With r2SCAN+rVV10, we obtain for GeSb6S10 (space group R-3m) (+1.5% biaxial strain in the (0001) plane) a lattice constant a of 3.935 Å, a lattice constant c of 91.67 Å, a density of 4.554 g/cm³, a mean distance to the nearest neighbour of 2.706 Å, a shortest distance from Ge to its first shell of neighbours of 2.723 Å and a longest distance from Ge to its first shell of neighbours of 2.723 Å.
With HSE06, we obtain for MnRb3O4 (space group I-42m, No. 121) a lattice constant a of 6.798 Å, a lattice constant c of 7.319 Å, a density of 3.685 g/cm³, a mean distance to the nearest neighbour of 2.122 Å, a shortest distance from Rb to its first shell of neighbours of 2.749 Å and a longest distance from Rb to its first shell of neighbours of 3.024 Å.